First-principles data

The point defect K_Ga in GaN (charge -1, spin 1/2, about Cs symmetry, nucleus: Ga with 4 N at 1.94 to 1.95 Å, 3.27 Å from the atom with the most spin) was studied in DD-PBE0 on HSE06 geometries (remark: the isotropic part lacks core polarization), where its isotropic hyperfine parameter a(⁶⁹Ga) equals -5.54 MHz and its Ga-69 dipolar hyperfine constant A_dip (A∥ = A_iso + 2A_dip) equals 0.54 MHz.